Calculated properties

| formula | space group | system | functional | remark | result |
|---|---|---|---|---|---|
| gaseous HfCpBr3 | - | name: tribromo(cyclopentadienyl)hafnium | binary-encounter-Bethe (BEB) theory on G0W0 levels//ωB97X-D3(BJ) | not checked against measurements | total electron impact ionisation cross-section at 10 eV 0.102 Å²; total electron impact ionisation cross-section at 12 eV 1.71 Å²; total electron impact ionisation cross-section at 15 eV 6.15 Å²; total electron impact ionisation cross-section at 20 eV 13.0 Å²; total electron impact ionisation cross-section at 30 eV 21.7 Å²; total electron impact ionisation cross-section at 50 eV 27.8 Å² |
| monoclinic gallia | - | Cl_O–Zn_Ga complex, in its lowest form at each charge | HSEsol | not checked against measurements | relaxation volume ΔV_rel of the 0 charge state 10.5 Å³; slope of the defect formation energy versus biaxial strain in the (001) plane (tensile positive) for charge state 0 -148 meV/%; strain coefficient of the formation energy for uniaxial stress along [100], tension positive, charge state q = 0 -20 meV/% |
| fluorinated monoclinic HfO2(-111), with 18.3 F per nm² | - | one impact of a neutral 50 eV Ar atom, incident along the normal, aimed at a point 0.1 Å from the highest atom, which is F, on a line that passes 0.08 Å from F 1.8 Å above the top and 0.69 Å from Hf at the top, slab at 0 K | r²SCAN molecular dynamics | not checked against measurements; one trajectory, not a mean | N_broken, slab bonds still broken between remaining atoms after relaxing 7; newly formed bond count in the slab among the atoms that remain, after relaxation 8 |
| β-Si3N4(0001) covered with NH2 (6.0 nm⁻²) and NH (6.0 nm⁻²) | - | band of the rock of NH2 bonded to Si (mixed with the Si-N stretch of NH2 bonded to Si; one mode per cell) at the reacting site after the step N-MoCl4* + NH3 → N-MoCl3(NH2)* + HCl (earlier: MoCl5 binds at N-H and loses Cl as HCl; one surface proton had also moved), 1.5 nm² cell | r²SCAN+rVV10 | the product may have lower forms | contribution of the assigned motion to the band 47 % |
| HfO2 on InGaZn4O7 (both amorphous) | - | Zn atom (bonded to 3 O at 1.94 to 2.10 Å and 1 Zn at 2.61 Å; 1.7 Å from the defect's centre; 2.6 Å into the amorphous InGaZn4O7 from the interface) at an O vacancy (charge 0; 2.7 Å into the amorphous InGaZn4O7 from the interface) in a stack | PBEsol ΔSCF on HSE06 geometries | atoms' shifts narrowly missed their lab check; one small model of the interface | ΔEB(Zn 2p) relative to the same atom in the defect-free system 0.13 eV; contribution of initial-state effects to the zinc 2p XPS shift compared with the same atom without the defect 0.65 eV; core-hole screening contribution to the Zn 2p shift with respect to the same atom in the absence of the defect -0.52 eV |
| bare NiO(100) | - | etch step SOCl2(g) → Cl (on 1 Ni) + SOCl (on 2 Ni and 1 O), with the surface's Ni-O parted (SOCl2 breaking its S-Cl bond), 1.38 nm² cell | r²SCAN+rVV10 | not checked against measurements; no Hubbard U; other bonds change too | ΔE of the same dissociation (separated reactants → most stable product found, not necessarily bonded as written) -1.80 eV |
| bare (100) face of MgO | - | surface Mg atom (bonded to 4 O, and to F of the adsorbate; level with the adsorbate-free surface's top heavy atom; one of 3 alike) beside reacted XeF2 (split into Xe (with no bond to the surface) and 2 × F (on Mg)), coverage 0.71 per nm² | r²SCAN ΔSCF on r²SCAN+rVV10 geometries | its lab check passed, but had no case like this; other products may be lower | Mg 2p3/2 binding energy shift relative to the substrate peak 1.10 eV; ΔBE_initial(Mg 2p3/2) vs. substrate peak 0.81 eV; ΔBE_final(Mg 2p3/2) vs. substrate peak 0.29 eV |
| bixbyite indium sesquioxide | Ia-3 | Br_O, net spin 1 μB at charge +2 and 0 μB at charge +1 | r²SCAN + one-dimensional multiphonon theory with HSE06 coupling | one charge would lose its carrier to a band; other routes probably dominate; such values missed their lab check badly, and real capture can be far faster | direct NMP electron capture cross section, 300 K, charge state +2 1.3e-16 cm² |
| regular Si atom (as a self-trapping site) near the interface of SiO2 on Si(110) | - | 4.0 Å into the amorphous SiO2 from interface 2, at a site bonded to 4 O | HSE06 | one site in one model; shallow levels aren't counted | equilibrium charge state for any Fermi level position in the Si gap 0.00 e |
| a-InGaZnO4 with 6.9 surface OH sites per nm² | - | band of the O-H stretch of OH bonded to Ga (one mode per cell) at the reacting site after the step O-H* + O-AlCl2* → (O)2AlCl* + HCl (earlier: AlCl3 monomer binds at O-H and loses Cl as HCl), 1.2 nm² cell | PBEsol | such values missed their lab check in r2SCAN+rVV10; one small patch, and a learned potential made the glass; other bonds also changed, which the equation doesn't show; the product may have lower forms | harmonic wavenumber 3724 1/cm |
| lone Mg adatom at a square-microfaceted A step on Rh(111) | - | - | transition-state theory on r²SCAN+rVV10 with PBEsol's prefactor | this method missed its lab check on barriers; the slab's magnetism may be an artefact | step-down hop rate per path at 25 °C 56000 s⁻¹; step-down hop rate per path at 100 °C 1.9e+06 s⁻¹; step-down hop rate per path at 250 °C 1e+08 s⁻¹; step-down hop rate per path at 400 °C 9.3e+08 s⁻¹ |
| gallium(III) nitride | - | Cd_Ga–Mn_Ga complex, charge 0, spin 3/2, about Cs symmetry, nucleus: Mn with 4 N at 1.79 to 1.94 Å, part of the defect and with the most spin | HSE06 | transition-metal guests' couplings missed their lab check; the orbital term is left out, and may be large | ⁵⁵Mn isotropic hyperfine coupling constant -88.6 MHz; ⁵⁵Mn anisotropic hyperfine coupling b (A∥ = a + 2b) -42.4 MHz |
| adsorbed CH3CCHC(CH3)O → adsorbed CH3C(O)CHCCH2 + adsorbed H on η2-CuAl(001) with Al/Cu termination, lattice axes labelled so that b < c < a | - | - | r²SCAN+rVV10//rev-vdW-DF2 | the same calculation in rev-vdW-DF2 missed its lab check | Ea from the adsorbed reactant 0.75 eV |
| indium(III) phosphide | - | P_i, net spin 0 μB at charge +1 and 1 μB at charge 0 | DD-r²SCAN | a lower electronic state was found; such values missed their lab check | relaxation energy in charge state +1, from the equilibrium geometry of charge state 0 0.79 eV |
| amorphous Si2N2O with surface concentrations [NH2] = 1.7 nm⁻², [OH] = 3.4 nm⁻² and [NH] = 3.4 nm⁻² | - | etch step (*NH)(*O)Si(OH)2 + H2O(g) → (*NH)Si(OH)3 + *OH (H2O breaking the Si-O back bond, with a neighbouring group of the surface as the proton's relay; once the site has reacted with 1 H2O), at the Si that starts bonded to O at 1.62, O at 1.63, O at 1.66 and N at 1.71 Å, whose 1.66 Å bond breaks, 1.18 nm² cell | r²SCAN+rVV10 | its edge-sharing tetrahedra may be unusually reactive; one patch of a glass that a learned potential made; one site of one small amorphous model; the surface is metastable, as it has a lower form | zero-point vibrational energy (ZPVE) contribution to the reaction energy from isolated reactants to product 0.05 eV |
| α-quartz SiO2(10-10) with 7.6 vicinal silanols per nm² | - | etch step (*O)Si(OH)3 + H2O(g) + H2O(g) → *OH + H2O(g) + Si(OH)4(g) (H2O breaking the last Si-O back bond, with a second H2O as the proton's relay; once the site has reacted with 2 H2O), 1.31 nm² cell | RPBE//r²SCAN+rVV10 | r2SCAN+rVV10 missed its lab check on barriers; a higher saddle may lie on the way; other bonds change too | activation energy from the adsorbed state 1.57 eV; ETS (relative to separated reactants) 0.96 eV; transition-state energy relative to the adsorbed products 1.30 eV |
| aluminium nitride | - | Mn_Al, charge +2, spin 1, about C3v symmetry, nucleus: N with 4 Al at 1.87 to 1.90 Å, 3.66 Å from the atom with the most spin, mean of 6 alike | DD-PBE0 on HSE06 geometries | - | isotropic part of the nitrogen-14 hyperfine tensor 0.40 MHz; axial part b of the ¹⁴N hyperfine interaction (A∥ = a_iso + 2b) 0.15 MHz; ¹⁴N quadrupole coupling constant e²qQ/h 0.08 MHz; net unpaired spin inside the atomic Voronoi polyhedron 0.003 electrons |
| C2H5* dissociation to C2H4* + H* on the HfN(100) surface exposing both Hf and N | - | - | RPBE//rev-vdW-DF2 | - | Ea from the adsorbed reactant 1.19 eV |
| SiClF3* dissociation to SiF3* + Cl* on the CoSi2(110) surface exposing both Co and Si | - | - | r²SCAN+rVV10//rev-vdW-DF2 | not checked against measurements | reaction energy at infinite separation of the adsorbed species -0.91 eV |
| substitutional Mn on Si sites at the (131) twin boundary in C54 TiSi2 | - | 2.74 solute atoms per nm², with a the shortest axis and c the longest | LDA | - | magnetic moment of the Mn impurity 2.27 μ_B |
| NH2O⁻-mediated Si–Ge bond scission in the SiGe model cluster SiH3-GeH3 in water | - | 3 further explicit waters, etchant at 1 mol/L, associative path | ωB97M-V/C-PCM//B3LYP-D4 | this method missed its lab check; no saddle was found, so a constrained structure stands in for it | G(TS2) − G(separated reactants) for the Si–Ge bond-breaking step at 25 °C 2.7 kJ mol⁻¹ |
| GB diffusion of Bi in the Σ5 (210)[001] symmetric tilt GB of fcc Cu | - | - | RPBE | the same calculation in r2SCAN missed its lab check | segregation energy from the energetically most favorable site in bulk copper (negative if exothermic) -1.58 eV |
| hafnium monocarbide | Fm-3m | Sc impurity, rich limits set by the pure elements or spontaneous vacancies, ignoring other compounds | PBEsol on r²SCAN geometries | the same calculation in r2SCAN missed its lab check; this route is in doubt | activation energy for Hf-vacancy-mediated diffusion at equilibrium under Hf-rich conditions, referenced to the most stable site 13.24 eV; equilibrium activation energy Q for diffusion via Hf vacancies in the C-rich limit, measured from its lowest-energy site 12.02 eV |
| amorphous MgSiO3 | - | one Kr atom, at one cell's bottleneck, in a ring of 3 Mg, 6 Si and 9 O atoms, centred 1.11 Å from the nearest atom of the undisturbed glass, closest contact Kr to O 2.61 Å, at the transition state | r²SCAN+rVV10 | a learned potential made the glass; bonds of the glass change; a lower path may be missing | highest harmonic normal-mode frequency of the gas species with the glass network fixed 180 1/cm; 2nd highest guest harmonic frequency in the frozen-host approximation 140 1/cm |